DFT results

At the r2SCAN meta-GGA level, BiMg$_{2}$N (R-3m, No. 166) shows a density of states within about 0.4 eV of the Fermi level of 0.108 states/eV per atom.
According to HSE06 hybrid DFT, CaPtAl (Pbcm) has a density of states within about 0.4 eV of the Fermi level of 0.353 states/eV per atom.
According to DFT (PBEsol), a (111) thin film of In$_{2}$Ti$_{6}$N (approximately 10 Å thick, indexed in the ordered unit cell, with Sc on the outermost In sites) has a density of states within about 0.2 eV of the Fermi level of 1.453 states/eV per atom, a spin polarisation near the Fermi level of 16.70 % and a largest spin moment on one atom of 0.282 μB.
According to HSE06 hybrid DFT, the (100) surface of Mg3Hf2TiN6 (C2/m) (13.2 Å film) has a theoretical band gap of 2.03 eV.
At the DFT (PBEsol) level, AgMgBa (Fmmm, No. 69) shows a density of states within about 0.4 eV of the Fermi level of 0.774 states/eV per atom.
According to r2SCAN meta-GGA, the (10-11) surface of Mg4YCu2 (R-3m) (8.1 Å film) has a theoretical band gap of 0.00 eV.
According to HSE06 hybrid DFT, the (110) surface of Sc5Rh4Sn (P4/mmm) (8.9 Å film) has a theoretical band gap of 0.00 eV.
At the optB88-vdW level, the Au$_{\mathrm{Si}}$ defect (site 2 of 3) in pentaniobium trisilicide (Fmmm, No. 69) (1 out of 12) (remark: doubtful: it includes the strain energy of another functional's geometry) shows a substitution energy of 2.02 eV.